{"compound": "TaNbRu", "space_group": "Fmm2", "method": "r²SCAN", "density [g cm⁻³]": 12.57, "average nearest-neighbor distance [Å]": 2.754, "avg. distance from Ta to its 14 NNs [Å]": 2.964, "avg. distance from Nb to its 14 NNs [Å]": 2.968}